Calculated properties

Crystal & Symmetry & Functional & Magnetization M [μB/atom] \\
\hline
orthorhombic Pb$_3$Ni$_2$O$_5$ & Cmmm & rev-vdW-DF2 & 0.06 \\